First-principles data

crystal  symmetry  case  functional  remark  result
near-interface oxygen interstitial in a-Al2O3/ML-MoS2  -  2.1 Å from interface 1 inside amorphous Al2O3, coordinated by 1 Al + 1 O in the +2 charge state and by 2 Al + 1 H in the -2 state  HISS  one site in one model; the defect moves or rebonds away from this site; the same calculation in HSE06 missed its lab check  (0/-2) charge transition level above the VBM of monolayer MoS2 1.28 eV
amorphous oxide with a metal composition of In:Ga:Zn = 1:4:1  -  O atom (bonded to 3 Ga; 3.49 Å from the defect) at an O vacancy (charge +2; the missing O was bonded to 3 Ga; nearest metals Ga at 2.4 Å, Ga at 2.7 Å, Ga at 2.9 Å, Ga at 3.3 Å and Ga at 3.5 Å)  r2SCAN meta-GGA  not checked against measurements; a learned potential made the glass; without the cell's charged background, about 0.2 eV higher per unit of positive charge; with the core hole its sign may differ  O 1s BE shift (initial state only) vs. mean O BE of the defect-free film -0.18 eV; initial-state O 1s core-level binding energy shift relative to the same atom in the defect-free structure -0.07 eV
β-ZrF4(100) with one ZrF4 adunit  -  reaction Zr(NMe3)* + 4 F* → ZrF4(NMe3)(g) at the added Zr atom (originally bonded to 6 F), 1.54 nm^2 surface supercell  RPBE//r²SCAN+rVV10  not checked against measurements  ΔE_des of the etch product -0.23 eV
h-BN  P63/mmc, hexagonal  N-on-B antisite adjacent to a N-on-B antisite, at the measured lattice, charge -1, spin 1/2, about C1 symmetry, nucleus: N with 1 N at 1.40 Å and 1 B at 1.41 Å, 2.21 Å from the atom with the most spin  HSE06 hybrid DFT  a lower, rearranged state exists  principal component of A(¹⁴N) with the smallest absolute value 36.4 MHz; ¹⁴N principal hyperfine coupling constant (middle by magnitude) 36.8 MHz; ¹⁴N hyperfine A-tensor eigenvalue with the largest absolute value 73.5 MHz; core contribution to A_iso(¹⁴N) -11.4 MHz
a-InGaZnO4 with OH coverage of 6.9 nm⁻²  -  C atom (bonded to N and 3 C; C-N 1.52 Å, C-C 1.53 Å) of intact adsorbed SiH2(NHtBu)2, surface coverage 0.43 nm⁻²  r²SCAN+rVV10  one small patch, and a learned potential made the glass; the surface is metastable, as it has a lower form; a bond of the surface opens  vertical offset Δz from the highest non-H atom of the pre-adsorption surface 1.6 Å
am-Al2O3 with a surface F concentration of 7.2 at./nm²  -  Mg atom (bonded to 6 C, and to 2 F of the surface) of intact adsorbed MgCp2, surface coverage 0.90 nm⁻²  HSE06 ΔSCF on r²SCAN+rVV10 geometries  its lab check passed, but had no case like this; one small patch, and a learned potential made the glass; the surface is metastable, as it has a lower form; partly dissociated, with a bond stretched by over 18%; its calibration, in a metal, may not carry over; a bond of the surface opens  Mg 2p3/2 binding energy (referenced to the vacuum level of the adsorbate-free surface, calibrated to one measured line) 57.68 eV
gas-phase formation of Ir(CH3)4F2 and Al(CH3)2F from Ir(CH3)3F3 and Al(CH3)3 via ligand exchange  -  -  transition-state theory with Eckart tunneling on ωB97M-V//ωB97X-D3(BJ)  not checked against measurements; part of the path wasn't followed, so the barrier may be higher; overstated, as the saddle lies below the reactants; the pair may be trapped as a complex; strong spin-orbit coupling is left out  base-10 logarithm of the limiting high-pressure rate constant k∞ in cm³ molecule⁻¹ s⁻¹ at 100 °C -9.5; base-10 logarithm of the limiting high-pressure rate constant k∞ in cm³ molecule⁻¹ s⁻¹ at 200 °C -9.5; base-10 logarithm of the limiting high-pressure rate constant k∞ in cm³ molecule⁻¹ s⁻¹ at 300 °C -10.0; base-10 logarithm of the limiting high-pressure rate constant k∞ in cm³ molecule⁻¹ s⁻¹ at 400 °C -10.7
F + Si(OCH3)4 → HF + Si(OCH2)(OCH3)3 (abstraction, gas phase)  -  -  PBE0-D3(BJ)//ωB97X-D3(BJ)  -  enthalpy change from reactants to products at 298 K -158.5 kJ mol⁻¹
β-phase Si3N4 (0001) surface with areal densities of 6.0 NH2/nm² and 6.0 NH/nm²  -  gain peak (mostly the N-H stretch of weakly hydrogen-bonded NH2 bonded to Hf and Si; the higher in wavenumber of 2 such) in the infrared difference spectrum (after less before, reacting groups only, field normal to the surface, 20 cm-1 line width) of the step N-H* + HfI4 → N-HfI3* + HI, supercell cross-section 1.5 nm²  r²SCAN+rVV10  not checked against measurements; the product may have lower forms  infrared intensity per cell of a single line as high as the gain peak 42 km/mol
amorphous oxide with a metal composition of In:Ga:Zn = 5:1:6  -  Zn atom (bonded to 5 O; to 4 O without the defect; 3.80 Å from the defect) at an O vacancy with one H 2.5 Å away (charge -1; as H on metal; the missing O was bonded to 2 In and 2 Zn; the metals nearest to the vacant site are In at 1.6 Å, In at 1.9 Å, In at 2.5 Å, Zn at 2.5 Å and Zn at 2.8 Å)  LAK on r²SCAN geometries  such values missed their lab check; a learned potential made the glass; it may ionize in a larger cell; metals trap two of the electrons, and in HSE06 such forms are almost never as stable as charge +1; includes a lasting rearrangement of the glass  ⁶⁷Zn quadrupole coupling C_Q (eQV_zz/h) -22.7 MHz
hydroxylated α-cristobalite SiO2(101) with 4.9 single silanols per nm²  -  reaction OH* + CF3COOH → O2CCF3* + H2O (surface group's replacement), periodic surface cell, 1.63 nm²  RPBE//r²SCAN+rVV10  not checked against measurements; a higher saddle may lie on the way; the saddle covers only a later part of the step; the saddle covers only part of the step  activation energy of the reverse reaction starting from the adsorbed products 0.83 eV
O-deficient orthorhombic Pca2_1 HfO2 with uncompensated vacancies on 3.12% of the O sites  -  coherent with the polar phase's (111) plane at 0% biaxial strain, in its own energetically preferred orientation, Hf32O62 simulation cell  DFT-LDA  not checked against measurements  shortest cell edge in the pseudocubic setting 4.974 Å; intermediate pseudocubic lattice parameter 4.976 Å; longest pseudocubic lattice parameter 5.181 Å